Calculated properties

According to r²SCAN, an O atom (bonded to 3 Ga at 1.81 to 1.91 Å) in non-crystalline Ga2O3 (defect-free, quenched sample 3) (remark: such values missed their lab check; a learned potential made the glass) has a ¹⁷O quadrupolar coupling constant C_Q of 5.95 MHz and a ηQ of 0.51. At the B3LYP-D4/C-PCM level, the second transition state in the aqueous cleavage of the Si-H bond of SiH(GeH3)2-H (a cluster model of SiGe) by F⁻ (3 further explicit waters, etchant at 1 mol/L, associative path; at this point: Si-H breaks and H transfer) shows a d(Si–H) for the bond to the leaving group of 2.073 Å and a modulus of the imaginary frequency ωi of 323 cm⁻¹. At the r2SCAN+rVV10 level, the etch step (*O)2ZrF2 + HF(g) + H2O(g) → (*O)ZrF3···*OH + H2O(g) (HF adding across the Zr-O back bond, with H2O as the proton's relay; once the site has reacted with 1 HF; Zr in place of the reacting Si atom; the site also has a dative bond to *OH) on SiO2(101) surface in the α-cristobalite phase with a silanol number of 4.9 OH/nm² (single silanols) (1.63 nm² cell) shows a length of the newly formed Zr–F bond in the product of 1.97 Å and a length of the newly formed O–H bond in the product of 0.98 Å. According to B3LYP-D4/C-PCM with no outer waters, [MoF(OH)(H2O)4]⁺ dissolved in water (octahedral, quartet) has an O–H bond length for the most positively charged H of 0.973 Å, a zero-point energy (ZPE) of 296.0 kJ/mol and a coordination number of the Mo center of 6. According to r2SCAN+rVV10, w-AlN:Lu with Lu at 16.7% of cation sites (stress-free, one quasi-random Al40Lu8N48 cell) has a volume per cation site of 22.48 Å3, a lattice parameter ratio c/a of 1.574 and a mean u parameter of 0.3865. At the HSE06 ΔSCF on r2SCAN+rVV10 geometries level, a C atom (bonded to 3 H and C) of intact adsorbed MeCHO on NH2/NH-terminated a-Si3N4 (4.3 NH2 nm⁻², 4.3 NH nm⁻²) (coverage 0.86 per nm²) (remark: not checked against measurements; one small patch, and a learned potential made the glass; the surface is metastable, as it has a lower form; at best metastable, as a reacted form is lower) shows a core-level C 1s binding-energy shift (relative to C bonded to 3 H and C in gaseous MeCHO) of -2.27 eV. At the harmonic transition-state theory on r2SCAN+rVV10//rev-vdW-DF2 level, the dissociation of adsorbed SiH2Cl into adsorbed SiH2 and Cl on the Co/Si-terminated CoSi(100) surface (remark: the same calculation in rev-vdW-DF2 missed its lab check on barriers; the slab's lower magnetic state isn't used) shows a base-10 logarithm of the forward reaction rate constant in s⁻¹ at 200 °C of 11.7, a base-10 logarithm of the forward reaction rate constant in s⁻¹ at 300 °C of 11.9, a base-10 logarithm of the forward reaction rate constant in s⁻¹ at 400 °C of 12.0 and a log10 of the reverse rate constant in s⁻¹ at 300 °C, per site at unit coverages of 12.2. At the PBE0-D3(BJ)/SMD//B3LYP-D4 level, the aqueous cleavage of the Si-Si bond of SiH(NH2)2-SiH3 (a cluster model of silicon-rich nitride) by OH⁻ (3 further explicit waters, etchant at 1 mol/L, associative path) (remark: this method missed its lab check) shows a G_rel of the product complex (25 °C, reference: infinitely separated reactants) of -83.3 kJ/mol. At the optB88-vdW//r2SCAN+rVV10 level, the reaction Mo(NtBu)2(NMe2)2 → Mo(NtBu)2(NMe2)* + NMe2* (Mo(NtBu)2(NMe2)2 = bis(tert-butylimido)bis(dimethylamido)molybdenum) at a full inhibitor layer of butanethiol (bound by BuSH → C4H9* + S* + ½ H2; 2.7 per nm²) on bare W(110) (1.48 nm² cell) (remark: not checked against measurements; the inhibitors move aside, over an unknown barrier) shows a reaction energy to the adsorbed products, relative to the separated reactants of -0.33 eV. At the CCSD(T)//ωB97X-D3(BJ) level, the gas-phase ion-pair formation e⁻ + SiH3(SMe) → SiH2(SMe)⁺ + H⁻ + e⁻ (remark: not checked against measurements) shows a thermochemical threshold Eth(0 K) of 10.03 eV. At the HSE06 level, Co on Hf's site in monoclinic HfO2 (P21/c) (remark: this method missed its lab check on levels) shows a zero-phonon line energy E_ZPL for capture of an electron by the defect with charge -1 of 3.53 eV, a lattice reorganization energy λ (e⁻ capture, initial q = -1) of 0.97 eV, an avg. phonon energy (e⁻ capture at q = -1) of 74 meV, a Huang–Rhys factor (lower bound) for electron capture in the -1 charge state of 13.1, a classical barrier for electron capture by multiphonon emission at a center of charge -1 of 1.68 eV and a luminescence peak if a centre of charge -1 captures an electron radiatively of 2.56 eV. At the LAK with a full core hole on r2SCAN geometries level, an O atom (neighbours Zn at 1.96 Å (which has 4 O), In at 2.03 Å (5 O), In at 2.13 Å (5 O); 2.53 Å from the defect) at an O vacancy (charge +2; the missing O was bonded to 4 In; nearest metals In at 2.1 Å, In at 2.3 Å, In at 2.6 Å, In at 2.7 Å and Zn at 3.0 Å) in amorphous In-Zn oxide (In:Zn = 1:1) (1 eV broadening, energy scale calibrated to ZnO's measured peak) (remark: such values missed their lab check; a learned potential made the glass; includes a lasting rearrangement of the glass) shows an oxygen K-edge photoabsorption onset (defined by σ reaching 0.25 Mb) of 530.72 eV, a centroid energy of the O K-edge absorption spectrum between 528 and 548 eV of 538.24 eV, a X-ray absorption peak energy Ep (O K edge, 1st of 2 peaks) of 536.3 eV and an O K-edge XAS peak position (peak 2 of 2) of 539.9 eV. At the r²SCAN level, the Ru_W defect in WO3 (P2_1/c) shows a QTAIM charge of the Ru atom with the defect in the +2 charge state of 2.58 e, a QTAIM charge of the Ru atom with the defect in the +1 charge state of 2.47 e, a QTAIM charge of the Ru atom with the defect in the 0 charge state of 2.37 e, a QTAIM charge of the Ru atom with the defect in the -1 charge state of 2.26 e, a QTAIM charge of the Ru atom with the defect in the -2 charge state of 2.11 e and a QTAIM charge of the Ru atom with the defect in the -4 charge state of 1.84 e. At the r2SCAN+rVV10 level, polar orthorhombic (Pca21) ZrO2 with La on 12.5% of the cation sites and compensating vacancies on 3.12% of the O sites ((001) film at +2% biaxial strain, one quasi-random Zr28La4O62 cell, single domain, axis 1 the long one and 3 along the polarization as counted from fluorite) (remark: not checked against measurements; the polar phase is strongly distorted) shows a piezoelectric tensor element e33 of -0.55 C/m2, a piezoelectric tensor element e31 of -1.64 C/m2, a piezoelectric tensor element e32 of -1.65 C/m2, a piezoelectric tensor element e15 of -0.11 C/m2 and a piezoelectric tensor element e24 of 0.77 C/m2. According to r²SCAN, the Al vacancy on Al/Y-terminated D019 Al3Y(10-10) (ideal cut, lowest-energy termination) (remark: this method missed its lab check on pure metals' adatoms; a lower path may exist) has a migration barrier perpendicular to [001] of 2.76 eV, an activation energy for diffusion perpendicular to [001] (formation + migration), stoichiometric crystal at 300 °C of 4.00 eV and a migration barrier across [001] relative to the lowest metastable state on the path of 2.21 eV. According to r2SCAN+rVV10, a short-circuited SrRuO3/BaTiO3/SrRuO3 (001) capacitor with a tetragonal P4mm film and RuO2-terminated electrodes (17 cation planes thick, ending in BaO, at -1% biaxial strain, cubic perovskite SrRuO3 strained to fit the film, abrupt single-domain model) (remark: not checked against measurements; sensitive to spin; a band edge is near the Fermi level in r2SCAN+rVV10, so carriers may spill into the film) has an electric field in the film perpendicular to the interfaces (positive in the polarisation direction) of -3.0 MV/cm. According to transition-state theory on optB88-vdW//r2SCAN+rVV10, the reaction O-H* + MoO2Cl2 → O-MoO2Cl* + HCl at a full inhibitor layer of acetic acid (bound by AcOH + OH* → C2H3O2* + H2O; 4.1 per nm²), less one molecule per cell, on a-TiO2 (4.1 OH/nm²) (1.46 nm² cell, gas at 10 Pa) (remark: not checked against measurements; one patch of a glass that a learned potential made; with estimated vibrations) has a log10 of the site-normalised net rate (s⁻¹) at 250 °C, parallel reactions not considered of 2.3, a log10 of the site-normalised net rate (s⁻¹) at 400 °C, parallel reactions not considered of 1.6 and a log10 of the site-normalised net rate (s⁻¹) at 550 °C, parallel reactions not considered of 1.2. At the B2GP-PLYP-D3(BJ)//ωB97X-D3(BJ) level, the gas-phase DEA reaction e⁻ + LuS → Lu + S⁻ (remark: not checked against measurements; includes a large, rough spin-orbit shift; an atom's spin-orbit lowering may be too small) shows a thermochemical threshold Eth(0 K) of 3.24 eV. According to scalar-relativistic CCSD(T), a pair of neutral Ti and Zn atoms in vacuum (lowest electronic state found, head-on collision, by centre-of-mass energy) (remark: not checked against measurements) has a turning-point distance for a collision energy of 1000 eV of 0.521 Å and a turning-point distance for a collision energy of 3000 eV of 0.3593 Å. At the B2GP-PLYP-D3(BJ)//ωB97X-D3(BJ) level, the gas-phase dissociation BH(NMe2)2 → B(NMe2)2 + H (remark: not checked against measurements) shows a bond dissociation energy D_0 of 4.43 eV. At the HSE06 level, Ru9Zn7Sb8 (Fm-3m) (r2SCAN structure) shows an average carrier speed at the Fermi level of 4.70 ×10⁵ m/s. At the ωB97M-V//r2SCAN+rVV10 level, the reaction [C4H9S]* + Ru(tmm)(CO)3 → [C4H9S]Ru(tmm)(CO)2* + CO (Ru(tmm)(CO)3 = tricarbonyl(trimethylenemethane)ruthenium) at a full inhibitor layer of butanethiol (bound by BuSH + OH* → C4H9S* + H2O; 3.1 per nm²), less one molecule per cell, on amorphous Ta2O5 with 4.7 OH per nm² (1.27 nm² cell) (remark: not checked against measurements; one patch of a glass that a learned potential made; the slab has a lower form) shows a reaction energy to the adsorbed products, relative to the separated reactants of 0.40 eV and an energy of the separated products relative to the separated reactants of 0.56 eV. According to HSE06, Si dangling bond back-bonded to two Si and one O near the Al2O3/Si(001) interface (0.6 Å into the Si from interface 1, the upper (001) face of Si against Al2O3, total charge +1, reaction: Si-H + H in a bond of the channel → bare Si + H2) (remark: one path at one site in one model; an end point may not be fully relaxed; this method missed its lab check) has an initial state (IS) energy with the noninteracting neutral dangling bond, H2 gas molecule and Si valence-band-edge hole as the reference of -0.59 eV. At the transition-state theory on r2SCAN+rVV10 level, the reaction Y-O + H2O → Y-OH + H-O of one molecule with one Y-O bond in amorphous Y2O3 (at one 2.27 Å bond picked for a low product and as typical, with the attacked Y bonded to 7 O, and the leaving O to 4 Y at angles of 93°, 123° and 133° to the bond) (remark: not checked against measurements; a learned potential made the glass; other bonds change too; may be several orders of magnitude too high; the search is unsure in glasses with a metal; the attacked bond doesn't fully break; no tunnelling or back reaction) shows a log10 of the rate constant in s⁻¹ from the pre-reaction complex at 25 °C of 6.1 and a common logarithm of the rate per bond in s⁻¹ at sorption equilibrium with 1 bar of gas at 25 °C of -9.2.